compound & case & method & remark & result \\
\hline
Zn-doped InAs (F-43m, 6.25% of In sites substituted, 1.1×10²¹ cm⁻³) & periodic impurity array (q = 0), undoped r2SCAN+rVV10 latt. params., w/o SOC & HSE06 on r2SCAN geometries & this method missed its lab check & calculated change in the band gap (undoped host with as many holes in jellium) -0.011 eV; rise of the absorption edge (undoped host with as many holes in jellium) 0.585 eV; optical effective mass (undoped host with as many holes in jellium) 0.478 m_e; unscreened plasma energy (undoped host with as many holes in jellium) 1.79 eV \\
Si (Fd-3m) with Ga on 1.85% of the Si sites (9.2×10²⁰ cm⁻³) & periodic array of neutral dopants, at the undoped r2SCAN lattice, no spin-orbit coupling & HSE06 on r2SCAN geometries & this method missed its lab check & calculated change in the band gap (undoped host with as many holes in jellium) -0.014 eV; optical effective mass (undoped host with as many holes in jellium) 0.372 m_e; unscreened plasma energy (undoped host with as many holes in jellium) 1.85 eV \\
GaAs (F-43m) at a substitutional Te doping level of 3.4×10²⁰ cm⁻³ (As-site dopant fraction x = 1.56%) & neutral dopants in a periodic supercell, undoped r2SCAN lattice parameters, without SOC & LAK on r2SCAN geometries & the same calculation in HSE06 missed its lab check & calculated change in the band gap (undoped host with as many electrons in jellium) -0.004 eV \\
Ge-doped InP (F-43m, 6.25% of P sites substituted, 1.2×10²¹ cm⁻³) & periodic impurity array (q = 0), undoped r2SCAN+rVV10 latt. params., w/o SOC & LAK on r2SCAN geometries & the same calculation in HSE06 missed its lab check & calculated change in the band gap (undoped host with as many holes in jellium) 0.018 eV; rise of the absorption edge (undoped host with as many holes in jellium) 0.477 eV; optical effective mass (undoped host with as many holes in jellium) 0.581 m_e; unscreened plasma energy (undoped host with as many holes in jellium) 1.71 eV \\